{"compound": "ordered V5Ge1.5Si1.5", "space_group": "Fmm2", "system": "(011) slab", "method": "r2SCAN", "γ_surf [J m⁻²]": 2.2}